{"compound": "AsGa2Al5N8", "space_group": "P-42m", "method": "vdW-DF", "calculated bandgap [eV]": 0.24}
{"compound": "orthorhombic ScPb₂NbO₆", "space_group": "Pmm2", "method": "GGA-PBEsol", "min. optical phonon freq. at Γ (imag. as negative) [cm^-1]": -105.5}